Calculated properties

Calculations on the Co impurity in a Σ3 [1-10](112) symmetric tilt boundary of FCC Rh (solute in place of Rh, solute density per area 2.83 nm⁻²) with PBEsol + Landauer transport (remark: the same calculation in r2SCAN missed its lab check on pure metals' clean boundaries; the functionals differ widely on the added resistance; what a magnetic solute adds depends strongly on the functional; may not be converged) yield a specific resistance added to the clean boundary's of 0.040 fΩ m², a specific resistance of 0.425 fΩ m², a mean electron reflection probability of 49.5 % and a Landauer conductance per area of 1.163 ×10¹⁵ S/m².

With HSE06 on r2SCAN geometries, we obtain for the O atom (of those within 4 Å) whose 1s level changes most at an O vacancy (charge 0) in amorphous In-Zn mixed oxide with a molar In-to-Zn ratio of 1:1 (remark: such values missed their lab check; a learned potential made the glass; some sites may ionize in a larger cell; some sites aren't minima in HSE06; some sites include a lasting rearrangement of the glass) a size of the quadrupole coupling C_Q of ¹⁷O (mean over 25 sites) of 2.63 MHz, a size of the quadrupole coupling C_Q of ¹⁷O (lowest of 25 sites) of 1.26 MHz, a size of the quadrupole coupling C_Q of ¹⁷O (highest of 25 sites) of 5.47 MHz, a scatter (1σ) of the size of the quadrupole coupling C_Q of ¹⁷O (over 25 sites) of 0.88 MHz, a size of the quadrupole coupling C_Q of ¹⁷O (mean over the 10 sites where it's bonded to 2 In and 2 Zn) of 2.73 MHz and a size of the quadrupole coupling C_Q of ¹⁷O (mean over the 3 sites where it's bonded to 3 In and 1 Zn) of 1.84 MHz.

With transition-state theory on r2SCAN+rVV10, we obtain for a single Mo adatom on monolayer WSe2 under 1.5% of biaxial tension (remark: this method missed its lab check on barriers; only a scale, as the barrier is under 3 kT) a rate per path of hopping in the easiest direction (100 °C) of 1.4e+11 s⁻¹, a rate per path of hopping in the easiest direction (250 °C) of 2.8e+11 s⁻¹ and a rate per path of hopping in the easiest direction (400 °C) of 4.2e+11 s⁻¹.

With r2SCAN+rVV10, we obtain for a Se vacancy with added NH near the interface of amorphous HfO2 on monolayer WSe2 (defect depth 1.6 Å from interface 1, host monolayer WSe2) (remark: one site in one model; shallow levels aren't counted; the passivant doesn't stay bonded at the defect) a stable charge with the Fermi level at the VBM of monolayer WSe2 of 0.00 e and a stable charge with the Fermi level at the CBM of monolayer WSe2 of -2 e.